Computed values

MnNi2Cu (space group I4/mmm), (100) surface, 5.4 Å film by DFT-r2SCAN → work function 4.56 eV
AlZnTi₂ (110) (space group P4/mmm), t_film = 7.9 Å by DFT-HSE06 → work function 4.03 eV
AgLa₃Mg₂ (110) (space group P4/mmm), t_film = 11.0 Å by DFT (LDA) → work function 3.22 eV
Zn₂WTi₅ (100) (space group I4/mmm), t_film = 9.0 Å by r2SCAN+SOC → work function 4.30 eV
Al₂ZnPt₃Zr₃, film, in (010) orientation,, ~12 Å slab cut parallel to {10-10} of the hexagonal parent structure, with Pd occupying the outermost Pt sites by DFT-PBEsol → work function 3.93 eV
La₃PSe₂ (010) (space group C2/m), t_film = 12.7 Å by DFT-r2SCAN → work function 2.46 eV
In₄Ca₉ (101) (space group I4/m), t_film = 9.8 Å by DFT (LDA) → work function 2.53 eV
AlInAsSb (100) (space group Pmmn), t_film = 12.5 Å by DFT-HSE06 (remark: doubtful) → work function 4.15 eV
Pt₂LaGe (100) (space group Pnma), t_film = 7.6 Å by DFT-HSE06 → work function 4.53 eV
WNiP₂ (10-10) (space group P6₃/mmc), t_film = 11.5 Å by HSEsol → work function 5.11 eV
Cd₂Sr, film, in (110) orientation,, about 11 Å thick, with magnesium in place of the outermost cadmium by HSE12 → work function 3.03 eV
SnCu₂Au₂ (100) (space group P4/mbm), t_film = 3.5 Å by DFT-r2SCAN (remark: doubtful) → work function 4.41 eV
BiZnMg, atomically thin sheet by DFT (LDA) → work function 3.96 eV
PtTa₅ (010) (space group Cmmm), t_film = 13.5 Å by r2SCAN+D3(BJ)-ATM → work function 4.65 eV
AgCoZr₄ (101) (space group P4/mcc), t_film = 6.2 Å by DFT-r2SCAN → work function 3.44 eV
Ir4RhAl5 (space group P4/mmm), (110) surface, 4.2 Å film by DFT-r2SCAN → work function 4.99 eV